{"compound": "180-degree domain wall lying in (010) in ferroelectric Pca21 HfO₂", "system": "with the tetragonal pattern kept and the polar layers in register, at -1% biaxial strain across the polar axis", "method": "r2SCAN+rVV10", "average hafnium bond length within a domain [Å]": 2.134, "mean bond length of Hf at the wall [Å]": 2.150, "avg. Hf bond length, DW migration TS [Å]": 2.174}